Calculated properties

formula, space group, system, theory, remark, result, measured
cerussite (lead(II) carbonate), "Pnma, orthorhombic", -, r2SCAN, -, E_f -1.5 eV per atom, "formation enthalpy -699.1 kJ/mol (orthorhombic, 298 K)"
ZnBe3Te4, P-43m, -, r2SCAN, -, vibrational Helmholtz free energy at 50 K 43 meV per atom; vibrational Helmholtz free energy at 100 K 39 meV per atom; vibrational Helmholtz free energy at 200 K 22 meV per atom; vibrational Helmholtz free energy at 298 K -4 meV per atom; vibrational Helmholtz free energy at 600 K -126 meV per atom; vibrational Helmholtz free energy at 1000 K -345 meV per atom, -
Ag₂Sc₂ZrS₆, "P-31m, trigonal", -, HSE06 + spin-orbit coupling, -, intrinsic σ/τ at 900 K 0.00045 ×10¹⁸ per Ω m s, -
WO₂F₂ (tungsten dioxydifluoride), "Cmcm, orthorhombic", T/K = 300, r2SCAN+rVV10, -, cubic-to-harmonic force ratio in percent at classical thermal displacements 14; percent 4-phonon contribution to τ⁻¹ of heat-carrying phonons 15; 100 × κC/(κP + κC) 4, -
wurtz-kesterite CZSiS, -, conduction electrons, HSE06 + spin-orbit coupling, -, largest ratio of power factor to scattering time at 300 K 12 ×10¹⁰ W/(m K² s); largest ratio of power factor to scattering time at 600 K 31 ×10¹⁰ W/(m K² s); largest ratio of power factor to scattering time at 900 K 50 ×10¹⁰ W/(m K² s), -
Sr2Sb2O7, Imma, -, r2SCAN, -, low-frequency dielectric constant 13, -
LaHfO2N, I212121, -, r2SCAN, signs depend on the cell's orientation, d14 -2.1 pC/N; d25 -3.6 pC/N; d36 -9.6 pC/N, -
Ca₂SiSe₄, "Pnma, orthorhombic", T/K = 300, r2SCAN+rVV10, -, heat-carrier mean free path (median) 32 nm; median vg (heat carriers) 1.8 km s⁻¹; median relaxation time of heat-carrying phonons 17 ps, -
CaMn2O4, Pbcm, at 600 K, r2SCAN+U, -, frequency ω at which the normalized cumulative κL reaches 50% 84 1/cm; frequency ω at which the normalized cumulative κL reaches 90% 490 1/cm, -
KFeSe₂, "C2/c, monoclinic", -, r2SCAN+rVV10, -, total magnetic moment per atom 0.0 Bohr magnetons per atom, -
SiSeS, Ima2, holes, r2SCAN + spin-orbit coupling, -, largest ratio of power factor to scattering time at 300 K 12 ×10¹⁰ W/(m K² s); largest ratio of power factor to scattering time at 600 K 23 ×10¹⁰ W/(m K² s); largest ratio of power factor to scattering time at 900 K 29 ×10¹⁰ W/(m K² s), -
CaBi₂O₆, "P4₂/mnm, tetragonal", T/K = 600, r2SCAN, -, intragrain lattice thermal conductivity along a for a grain size of 100 nm 3.2 W/(m·K); b-axis κph within one 100 nm crystallite 3.2 W/(m·K); lattice thermal conductivity along the c axis within a single 100 nm grain 2.6 W/(m·K), -